Simulation summary

## Ga2Al3PSb4 (space group R3m)
DFT (PBEsol) results
average volume per atom: 27 A^3/atom